Computed values

AlGaSe₂ (Cm), on the lattice of AlGaTe2 by HSE06+D3 → mean electron effective mass 0.19 m_e
Pb₂LaTaO₆ (C2/m) by r²SCAN → mean electron effective mass 0.38 m_e
C₆H₆Br₂N₂O (P1̄) by rVV10 (remark: doubtful) → mean electron effective mass 3.60 m_e
wolframite-type InVO4 (P2/c), +2% biaxial strain in the (100) plane, other dimensions held by HLE17 → mean electron effective mass 2.28 m_e
C22H32Te4 (P-1) by r2SCAN+D3(BJ) → mean electron effective mass 2.35 m_e
C₉H₅N (P1̄), -1.5% biaxial strain in the (001) plane by rVV10 → mean electron effective mass 1.24 m_e
C₂H₇N₃O₂ (P1̄), +2.4% biaxial strain in the (010) plane, other dimensions held by r²SCAN → mean electron effective mass 3.70 m_e
indium monoselenide (C2/m), -0.5% biaxial strain in the (100) plane by r2SCAN+D3(BJ) (remark: doubtful: it relaxed to a cell whose proportions differ from the given one's by over 8%) → mean electron effective mass 0.25 m_e; vs measured: unstrained InSe (phase not stated): electron mass 0.143 m_e
C18H10S4 (P-1), at 6 GPa by rVV10 → mean electron effective mass 0.60 m_e
SrMgSn2O6 (R3) by HSE06 → mean electron effective mass 0.32 m_e
LiZnCdGaSe₄ (I4̄), +2.25% biaxial strain in the (110) plane, other dimensions held by HSE06 → mean electron effective mass 0.17 m_e
pyrite platinum pernitride, -1% biaxial strain in the (111) plane by N12 (remark: doubtful) → mean electron effective mass 0.48 m_e
BaBiAsO₆ (P312) by HSE06 → mean electron effective mass 0.49 m_e
PbBeZn₂Se₄ (P3m1) by PBEsol (remark: doubtful: the gap is so narrow that the bands may be inverted) → mean electron effective mass 0.86 m_e
C₂₆H₈I₂F₁₄N₂O₄ (P1̄) by r2SCAN+D4 → mean electron effective mass 3.38 m_e
Zn2SbPO6 (Cmcm) by PBEsol → mean electron effective mass 0.81 m_e